DFT results

tetragonal PdAuIn4(101) surface (P4/mmm), t_film = 11.1 Å | r²SCAN | specific surface energy 0.78 J m-2